Computed values

With PBEsol on HSE06 geometries, we obtain for a defect pair of an Al atom occupying a Ga lattice site and a Li atom occupying a Ga lattice site in monoclinic gallium oxide (net charge -1, electron spin 1/2, host Ga sites with 4 bonds to O averaging 1.84 Å and 6 averaging 2.00 Å, symmetry close to C1) a total net spin on aluminum atoms of 0.00 electrons, a total net spin on gallium atoms of -0.01 electrons, a total net spin on lithium atoms of 0.00 electrons and a total net spin on oxygen atoms of 1.02 electrons.
Calculations on Ir on Al's site in wurtzite AlN (P63mc) (charge -1, spin 3/2, about C3v symmetry) with DD-PBE0 on HSE06 geometries yield a total net spin on aluminum atoms of 0.23 electrons, a total net spin on iridium atoms of 1.94 electrons and a total net spin on nitrogen atoms of 0.82 electrons.
Calculations on F on O's site next to Mg on Al's site in alpha-Al2O3 (R-3c) (charge +1, spin 1/2, about C1 symmetry) with DD-PBE0 on HSE06 geometries (remark: HSE06, which gave the structure, may spread the hole too far) yield a total net spin on aluminum atoms of -0.02 electrons, a total net spin on fluorine atoms of 0.00 electrons, a total net spin on magnesium atoms of 0.01 electrons and a total net spin on oxygen atoms of 1.01 electrons.
With HSE, we obtain for a defect pair of an Al atom occupying a Si lattice site and an Al atom occupying a Si lattice site in zirconium silicate (#141) (q = -1, S = 1/2, approximate Cs symmetry) (remark: this charge is never the stable one) a total net spin on aluminum atoms of -0.01 electrons, a total net spin on oxygen atoms of 1.03 electrons, a total net spin on silicon atoms of 0.00 electrons and a total net spin on zirconium atoms of -0.02 electrons.
Calculations on a defect pair of an Al atom occupying a Si lattice site and a Si-on-Hf antisite in hafnon (hafnium silicate) (charge state -2, total spin 1/2, approximate point group C1) with PBEsol on HSE06 geometries yield a total net spin on aluminum atoms of 0.00 electrons, a total net spin on hafnium atoms of 0.02 electrons, a total net spin on oxygen atoms of 0.37 electrons and a total net spin on silicon atoms of 0.61 electrons.
With DD-PBE0 on HSE06 geometries, we obtain for a defect pair of an Al atom occupying a Hf lattice site and an Al atom occupying a Hf lattice site in ordered Hf0.5Zr0.5O2 (#7) (ferroelectric orthorhombic phase with alternating (001) planes of Hf and Zr, q = -1, S = 1/2, near-C1 symmetry) (remark: this charge is never the stable one) a total net spin on aluminum atoms of -0.01 electrons, a total net spin on hafnium atoms of 0.00 electrons, a total net spin on oxygen atoms of 1.02 electrons and a total net spin on zirconium atoms of -0.01 electrons.
With HSE, we obtain for a defect pair of an Al atom occupying a Hf lattice site and an Y atom occupying a Hf lattice site in o-hafnium oxide (#29) (charge state -1, total spin 1/2, approximate point group C1) (remark: this charge is never the stable one; the electron may be partly the host's own) a total net spin on aluminum atoms of -0.01 electrons, a total net spin on hafnium atoms of -0.01 electrons, a total net spin on oxygen atoms of 1.02 electrons and a total net spin on yttrium atoms of 0.00 electrons.
With DD-PBE0 on HSE06 geometries, we obtain for a defect pair of an Al atom occupying a Si lattice site and a Sn atom occupying a Si lattice site in quartz (silica) (#154) (q = +1, S = 1, approximate C1 symmetry) (remark: HSE06, which gave the structure, may spread the hole too far) a total net spin on aluminum atoms of -0.01 electrons, a total net spin on oxygen atoms of 2.04 electrons, a total net spin on silicon atoms of -0.01 electrons and a total net spin on tin atoms of -0.01 electrons.